Calculated properties

NbAg₂ (space group #191); hybrid DFT (HSE06); density of states within about 0.2 eV of the Fermi level: 0.239 states/eV per atom; mean Fermi velocity: 5.330 10⁵ m/s; shear modulus (Hill average): 66.35 GPa; Young's modulus (Hill average): 172.1 GPa; elastic constant C11: 247.5 GPa; elastic constant C12: 98.52 GPa
Hf₄Nb₄Mo (space group #139); DFT-PBEsol; density of states within about 0.2 eV of the Fermi level: 1.460 states/eV per atom
TaNb₃Pd₂Si₄ (space group #8); hybrid DFT (HSE06); density of states within about 0.2 eV of the Fermi level: 0.223 states/eV per atom
Ru4IrCoSi2 (space group P-4m2); DFT (LDA); density of states within about 0.2 eV of the Fermi level: 1.141 states/eV per atom; spin polarisation near the Fermi level: -9.98 %; largest spin moment on one atom: 0.721 μB
Nb3W3Mo2 (space group Cmm2); N12; density of states within about 0.2 eV of the Fermi level: 0.599 states/eV per atom
FeNi₅ (space group #189); PBEsol+SOC; density of states within about 0.2 eV of the Fermi level: 1.059 states/eV per atom; largest spin moment on one atom: 2.701 μB; largest orbital moment on one atom, in size: 0.046 μB
Au3InBi (space group P3m1), +3% biaxial strain in the (0001) plane; LAK; density of states within about 0.2 eV of the Fermi level: 0.322 states/eV per atom
Sn2Si4GeC (space group Pm), at 6 GPa; AM05; density of states within about 0.2 eV of the Fermi level: 0.122 states/eV per atom